interfacial Si migration in Si(110)/SiO2 (model G, entry 28, route Si(0)-Si(+3)-O, Si-Si = 2.37 Å, Si-O-Si = 144 deg, strain = -3.0%) was studied in HSE06 (VASP, on relaxed structures, force limit: 0.02, mesh: 3), where its defect formation energy E_form, taking the atom in crystalline silicon as the reference equals 3.47 eV.